First-principles data

Crystal  Space group  Case  Theory  Remark  Result
tin(II) selenide (SnSe)  No. 221  -  DFT-PBEsol  -  density of states within about 0.2 eV of the Fermi level 0.507 states/eV per atom; mean Fermi velocity 7.699 10⁵ m/s; energy relative to the rocksalt structure 215.4 meV/atom
lead dichloride (PbCl2)  -  freestanding sheet  PET-OMAD-S (machine-learned potential)  -  mean in-plane Young's modulus of the sheet 14.05 N/m
Al2NP  No. 156  -  MACE-MPA-0 (machine-learned potential)  without LO-TO splitting  highest zone-center phonon 642 cm⁻¹
ordered AlP0.2As0.6Sb0.2  No. 160  -  DFT-PBEsol  -  hole mass (harmonic mean over directions) 0.276 m_e; shear modulus (Hill average) 37.73 GPa; Young's modulus (Hill average) 95.86 GPa; elastic constant C11 126.5 GPa; elastic constant C12 43.85 GPa
Na2LuAgI6  No. 225  -  PBE0@PBE  -  theoretical band gap 3.72 eV
ordered Sc0.25In0.25Al0.5N  No. 82  -1% biaxial strain parallel to (001)  DFT (LDA)  -  energy relative to the unstrained cell 1.443 meV/atom; mean in-plane stress, positive in tension -1.926 GPa
1T-HfS2  P-3m1  +3% biaxial strain in the (0001) plane  PBE+D3(BJ)  -  volume 22.6 Å³ per atom
KZnP  No. 194  biaxially strained by +2% in the (0001) plane, cell otherwise fixed  DFT-PBE  -  mean in-plane stress, positive in tension 2.595 GPa
Si3CGe2  No. 156  biaxially strained by -1.5% in the (10-10) plane, cell otherwise fixed  DFT-PBEsol  -  mean distance to the nearest neighbour 2.126 Å; shortest distance from Ge to its first shell of neighbours 2.281 Å; longest distance from Ge to its first shell of neighbours 2.343 Å
LaScO3  P3m1  -  AM05  -  lowest optical phonon at the zone centre (negative if imaginary) 130.2 cm⁻¹
CoTi2O4  Fd-3m  on the lattice of CoCr2O4  DFT-r2SCAN  -  theoretical band gap 0.00 eV
ordered LiAl0.25Ga0.75O2  No. 1  -  DFT-r2SCAN  -  theoretical smallest direct gap 4.361 eV